| formula | space group | system | method | remark | ΔEf [eV] |
|---|---|---|---|---|---|
| BaPd₂Cu₃ | P6/mmm | neutral vacancy on the copper sublattice, 36-atom supercell, referenced to the pure elements | HSE06 | doubtful: it includes the strain energy of another functional's geometry | 0.92 |
| YIrPtSi2 | P4/nmm | neutral Si vacancy (4-fold site), 40-atom cell, from the pure elements | r²SCAN | - | 1.27 |
| Y₃Pt₂Au₃ | P31m | neutral native gold interstitial, 24-atom supercell, referenced to the pure elements | OFR2 | doubtful: it includes the strain energy of another functional's geometry | -0.30 |
| Co₂PtTe₄ | Fd3̄m | neutral native tellurium interstitial, 28-atom supercell, referenced to the pure elements | LDA | doubtful: it includes the strain energy of another functional's geometry | 2.19 |
| Ta₂Rh₃ | Fdd2 | neutral vacancy on the rhodium sublattice (site 1 of 2), Rh-rich environment, 30 atoms per supercell | SOGGA | doubtful: it includes the strain energy of another functional's geometry | 2.69 |
| Ta₂Mo₁₃ | P1̄ | neutral vacancy on the molybdenum sublattice (site 4 of 7), Mo-rich environment, 30 atoms per supercell | PET-OMat-S (machine-learned potential) | - | 3.31 |
| Pb₈STe₇ | P1̄ | neutral tellurium-on-lead antisite (site 4 of 4), 32-atom supercell, referenced to the pure elements | PBEsol | - | 1.69 |
| CrAsSe | Pca2₁ | neutral selenium-on-chromium antisite, 24-atom supercell, referenced to the pure elements | PBEsol | - | 1.20 |
| AgCuHgSnTe4 | I-4 | neutral Hg vacancy, 32-atom cell, from the pure elements | HSE06 | doubtful: it includes the strain energy of another functional's geometry | 1.86 |
| Mn4Co5Ni | P4/mmm | neutral Ni vacancy, 40-atom cell, from the pure elements | MACE-MPA-0 (machine-learned potential) | - | 0.92 |
| Ga₄TeSe₃ | Pmn2₁ | neutral vacancy on the tellurium sublattice, 32-atom supercell, referenced to the pure elements | PBEsol+D3(BJ) | doubtful: it includes the strain energy of another functional's geometry | 2.68 |
| SrZnBi₂ | I4/mmm | neutral interstitial carbon atom, 32-atom supercell, referenced to the pure elements | PET-OMat-S (machine-learned potential) | doubtful: it relaxed to a cell whose proportions differ from the given one's by over 8% | 3.79 |
| LaCu₁₀In | Pmmm | neutral vacancy on the copper sublattice (site 4 of 5), 24-atom supercell, referenced to the pure elements | SevenNet-0 (machine-learned potential) | - | 0.49 |
| Sr₃Ca₅ | R3̄m | neutral vacancy on the strontium sublattice (next to 3 Ca and 9 Sr), Ca-rich environment, 32 atoms per supercell | HSE06 | doubtful: it includes the strain energy of another functional's geometry | 1.05 |
| Zr7C2N5 | C2/m | neutral H interstitial, 42-atom cell, from the pure elements | HSE06 | doubtful: it includes the strain energy of another functional's geometry | 1.19 |
| Hf₂V₃Rh | R3̄m | neutral hafnium-on-vanadium antisite, 24-atom supercell, referenced to the pure elements | r²SCAN-L | doubtful: it includes the strain energy of another functional's geometry | 0.85 |
| Ti₂InS | R3m | neutral interstitial oxygen atom, 28-atom supercell, referenced to the pure elements | PBEsol | - | -2.97 |
| Si₈C₇Ge | Pmm2 | neutral vacancy on the silicon sublattice (site 3 of 6), 64-atom supercell, referenced to the pure elements | r²SCAN+SOC | - | 5.55 |
| Sc₂InAl₅N₈ | Pm | neutral vacancy on the nitrogen sublattice (site 4 of 8), 32-atom supercell, referenced to the pure elements | r²SCAN | - | 5.14 |
| Cd₄STe₃ | R3m | neutral vacancy on the tellurium sublattice (site 1 of 3), 32-atom supercell, referenced to the pure elements | r²SCAN+SOC | doubtful: it includes the strain energy of another functional's geometry | 2.94 |
| PdBiTe | P2₁3 | neutral vacancy on the tellurium sublattice, 24-atom supercell, referenced to the pure elements | PBEsol | - | 2.03 |
| ZnCr₂SnO₆ | R3 | neutral vacancy on the oxygen sublattice (site 1 of 2), 40-atom supercell, referenced to the pure elements | r²SCAN | - | 4.33 |
| Cu₃AsS₄ | P4̄3m | neutral interstitial zinc atom, 32-atom supercell, referenced to the pure elements | AM05 | doubtful: it includes the strain energy of another functional's geometry | 0.37 |
| Cu2Sb-type MnAlGe | P4/nmm | neutral Al-on-Ge antisite, 24-atom cell, from the pure elements | r²SCAN | - | 0.17 |